asymmetric 52.2° grain boundary (5 -11 3)/(-5 -9 7) (Σ31) in fcc Al by RPBE (remark: not checked against measurements; sensitive to the k-points) -> EGB 0.44 J/m²